Computed values

At the r2SCAN on HSE06 geometries level, Fe<sub>Sn</sub> in rutile SnO<sub>2</sub> (charge 0, spin 2, about D2h symmetry, nucleus: Sn with 6 O at 2.04 to 2.08 Å, 3.7 Å from the atom with the most spin, mean of 4 alike) shows a net spin on the atom (in its Voronoi cell) of 0.003 electrons.
According to ωB97M-V//r2SCAN+rVV10, 1,3-dimethylimidazol-2-ylidene adsorbed on Si(100)-(2×1), with one Cl on each dimer atom (molecular adsorption, coverage 0.85 nm⁻²) (remark: not checked against measurements; a bond of the surface opens) has an adsorption energy (negative if bound) of -1.19 eV.
At the r2SCAN+rVV10//rev-vdW-DF2 level, SiClI3 adsorbed on Si-terminated NiSi2(111) (remark: the same calculation in rev-vdW-DF2 missed its lab check) shows an adsorption energy (negative if bound) of -0.70 eV and a formation energy (against HCl(g), SiH4(g), HI(g) and H2(g)) of -3.56 eV.
According to ωB97M-V//ωB97X-D3(BJ), the gas-phase dissociation Ru(PhEt)(chd)⁺ → Ru(chd)⁺ + PhEt (PhEt: ethylbenzene, chd: 1,3-cyclohexadiene) (remark: not checked against measurements) has a dissociation energy at 0 K of 3.16 eV.